Computed values

compound; symmetry; case; functional; result
α-germanium selenide; -; substitutional Y on the Ge site (YGe); r2SCAN+rVV10; "distance from the Y atom to its nearest neighbour, Se (charge +1) 2.87 Å; displacement of the Y atom from the lattice site (charge +1) 0.63 Å"
2H-molybdenum diselenide; P6_3/mmc; substitutional Y on the Mo site (YMo); DD-RSH-CAM; "distance from the Y atom to its nearest neighbour, Se (charge -3) 2.69 Å; displacement of the Y atom from the lattice site (charge -3) 0.01 Å"